Simulation summary

At the r2SCAN+rVV10 level, the reaction N-H* + Ru(EtCp)2 → N-Ru(EtCp)* + EtCpH (Ru(EtCp)2 = bis(ethylcyclopentadienyl)ruthenium) on amorphous Si3N4 with 4.3 NH2 and 4.3 NH per nm² (1.16 nm² cell) (remark: one patch of a glass that a learned potential made; the slab has a lower form) shows a ZPE correction to the transition-state energy, relative to the separated reactants of -0.12 eV.
According to harmonic transition-state theory on rev-vdW-DF2, Ni(CH$_2$CHCH$_2$)(CH$_2$CCH$_2$)(ads) → Ni(CH$_2$CHCH$_2$)(ads) + CH$_2$CCH$_2$(ads) on δ-Ni$_2$Si(100) with Ni termination, axes b < a < c (remark: this method missed its lab check on barriers) has a log10 of the forward rate coefficient in s⁻¹ at 200 °C of 8.4, a log10 of the forward rate coefficient in s⁻¹ at 300 °C of 9.1, a log10 of the forward rate coefficient in s⁻¹ at 400 °C of 9.6 and a 300 °C reverse rate constant per site at unit coverages, log10(k/s⁻¹) of 9.0.
At the transition-state theory with Eckart tunneling on r2SCAN-D4//ωB97X-D3(BJ) level, the gas-phase protolysis Pt(MeCp)(CH3)3 + HN(CH3)2 → Pt(N(CH3)2)(MeCp)(CH3)2 + CH4 (remark: the same calculation in ωB97M-V missed its lab check on rates) shows a log10(k$_∞$/cm³ molecule⁻¹ s⁻¹) at 100 °C of -36.1, a log10(k$_∞$/cm³ molecule⁻¹ s⁻¹) at 200 °C of -31.9, a log10(k$_∞$/cm³ molecule⁻¹ s⁻¹) at 300 °C of -29.0 and a log10(k$_∞$/cm³ molecule⁻¹ s⁻¹) at 400 °C of -26.9.
According to HSE06 on r2SCAN+rVV10 geometries, the 180° DW on (11$\bar{2}$0) in wurtzite-type BN (armchair-oriented inversion boundary) (remark: not checked against measurements) has a domain wall energy of 944.4 mJ/m² and a Peierls barrier of the domain wall per unit area of 1012.5 mJ/m².
At the RPBE//rev-vdW-DF2 level, the (113) facet of titanium disilicide (Fddd) (outer planes as cut: Si/Ti/Ti/Si at depths of 0.0/0.2/0.8/1.0 Å, axes: 4.8 × 8.3 × 8.5 Å) (remark: not checked against measurements; the surface reconstructs far from this termination) shows a specific surface energy (at mid-range chemical potentials) of 2.1 J m-2.
At the PBEsol level, the B step (close-packed, with a triangular microfacet) on the N-ended (111) surface of TiN (Fm-3m) (unreconstructed, one layer high, from the vicinal (332) surface with terraces 13.8 Å wide, second lowest-energy edge termination in PBEsol at midway chemical potentials, whose least coordinated atom is N with 2 neighbours, with 0.33 more N atoms per period than the crystal and its terraces would have) shows a number of missing neighbors within 2.53 Å per step period, in excess of those of the terraces of 2, a unit cell length along the step edge of 2.98 angstrom and a h$_{step}$ of 2.43 angstrom.
According to r2SCAN, a free-standing (110) nanofilm (thickness 0.63 nm) of ruthenium monoaluminide (Pm$\bar{3}$m) (3 atomic planes, ordered array of 7.9 Cl adatoms per nm² on the upper surface) (remark: magnetic here, unlike the bulk, perhaps spuriously) has an optimized spacing between layers 1 and 2, counted from the top surface of 2.033 angstrom and an optimized spacing between layers 2 and 3, counted from the top surface of 2.104 angstrom.
At the ωB97M-V//r2SCAN+rVV10 level, the reaction [C6H13S]* + Mo(CO)6 → [C6H13S]Mo(CO)5* + CO at a full inhibitor layer of hexanethiol (bound by HexSH + OH* → C6H13S* + H2O; 4.5 per nm²) on amorphous Al2O3 with 7.2 OH per nm² (1.11 nm² cell) (remark: not checked against measurements; from a constrained structure, not a true saddle; one patch of a glass that a learned potential made; the slab has a lower form) shows a transition-state energy relative to the separated reactants of 2.65 eV and an activation energy E$_a$ referenced to the adsorbed state of 3.12 eV.
At the binary-encounter-Bethe (BEB) theory on Hartree-Fock orbitals with an ωB97M-V threshold level, gaseous TeF6 (name: tellurium hexafluoride) (remark: not checked against measurements; its ionization threshold is unsure) shows an electron-impact total ionization cross section (TICS) at 20 eV of 0.371 Å², an electron-impact total ionization cross section (TICS) at 30 eV of 2.78 Å², an electron-impact total ionization cross section (TICS) at 50 eV of 5.91 Å², an electron-impact total ionization cross section (TICS) at 70 eV of 7.43 Å², an electron-impact total ionization cross section (TICS) at 100 eV of 8.28 Å² and an electron-impact total ionization cross section (TICS) at 200 eV of 7.93 Å².
According to rev-vdW-DF2, cyclo[CH2CH2CH2CH2CH2CH2] adsorbed on Rh(111) has a ΔE$_{ZPE}$ upon adsorption of -0.09 eV, a sum of net atomic Bader charges over the adsorbate of 0.07 e, an adsorption-induced work function shift Δφ for a surface area of 1.01 nm² per adsorbate of -0.82 eV and a highest harmonic vibrational frequency of the adsorbate of 2970 cm⁻¹.
According to r2SCAN+rVV10, the reaction Si-N + HBr → Si-Br + H-N of one molecule with one Si-N bond in hydrogenated amorphous silicon carbonitride (SiCN:H) with 39% H (modelled as Si36N22C28H54) (at one 1.77 Å bond picked as typical, with the attacked Si bonded to 3 N and 1 C, and the leaving N to 3 Si at angles of 118° and 122° to the bond, with the molecule beside it, before it reacts) (remark: the glass is a bond-switching model; the molecule is no longer intact at the start) has an interatomic distance from the attacked Si center to the leaving-group N of 1.94 angstrom, a distance between the attacked Si and the Br of the molecule of 3.90 angstrom, an interatomic distance between the reacting molecule's Br and the migrating H of 2.51 angstrom and an internuclear distance r from the migrating H to the leaving-group N of 1.05 angstrom.
According to PBEsol ΔSCF on HSE06 geometries, an O atom (bonded to 1 Si at 1.53 Å; 0.0 Å from the defect's centre; 7.5 Å into the amorphous SiO2 from the interface) at an O dangling bond (backed by one Si) (charge -1; 7.5 Å into the amorphous SiO2 from the interface) in a stack of model 4 of the SiO$_2$/Si(001) interface (remark: atoms' shifts narrowly missed their lab check; one small model of the interface) has an E$_B$ − ⟨E$_B$⟩ for O 1s (average taken inside the amorphous SiO$_2$ without the defect) of -5.21 eV, an O 1s binding energy shift due to initial-state effects, relative to the line averaged over the interior of the amorphous SiO$_2$ before the defect is introduced of -4.68 eV and a final-state term in ΔE$_B$(O 1s), taking the interior mean of the defect-free amorphous SiO$_2$ as zero of -0.53 eV.